Calculated properties

crystal, symmetry, system, functional, result
B19 PdTi, -, -, r²SCAN, density of states within about 0.4 eV of the Fermi level 1.074 states/eV per atom
orthorhombic vanadium molybdenum boride VMoB₃, #38, superlattice with a 1 + 1 repeat, GGA-PBEsol, density of states within about 0.4 eV of the Fermi level 0.390 states/eV per atom
CePt4, I4/mmm, -, optPBE-vdW, density of states within about 0.4 eV of the Fermi level 2.027 states/eV per atom
rhombohedral AlZnAuCuSc₄, #160, superlattice with a 1 + 1 repeat, HSE, density of states within about 0.4 eV of the Fermi level 0.521 states/eV per atom
tetragonal Hf₂Ru intermetallic, #123, -, vdW-DF-cx, density of states within about 0.4 eV of the Fermi level 0.744 states/eV per atom
AuSF, C2/m, -, SCAN+rVV10, density of states within about 0.4 eV of the Fermi level 0.515 states/eV per atom
TiNb, P-6m2, 3 + 3 superlattice, r2SCAN+rVV10, density of states within about 0.4 eV of the Fermi level 1.301 states/eV per atom
NiCo3Al2, P4/mmm, -, LDA, density of states within about 0.4 eV of the Fermi level 1.035 states/eV per atom; spin polarisation near the Fermi level -43.55 %; largest spin moment on one atom 0.855 μB